First-principles data

| Compound | Symmetry | Case | Functional | Result |
|---|---|---|---|---|
| Mn2Fe2Ni | Cm, #8 | - | r²SCAN | density of states within about 0.4 eV of the Fermi level 1.391 states/eV per atom |
| HfTa4VC4 | P2/m | neutral C interstitial, 30-atom cell | r²SCAN-L | density of states within about 0.4 eV of the Fermi level 0.396 states/eV per atom |
| Nb2GaN | P63/mmc, #194 | - | PET-OMAD-S (machine-learned potential) | lowest optical phonon at the zone centre (negative if imaginary) 80.69 cm⁻¹ |
| GaSiGe2C3N | Pm, #6 | - | PBEsol | volume 11.4 Å³ per atom |
| Ni6Zn2Ge | - | (10-10)-oriented slab, slab thickness of about 12 Å, indexed in the ordered cell, Ni atoms nearest the surface replaced with Au | HISS | work function 5.04 eV |
| FrNaH2 | P4/nmm | (100) surface, 9.0 Å film | PBEsol | surface energy 0.23 J/m² |
| YSc2Pd3 | P4/mmm, #123 | - | PBEsol | bulk modulus 114 GPa |
| Ti5RuFe4 | P4/mmm | - | PBEsol | volume 12.8 Å³ per atom |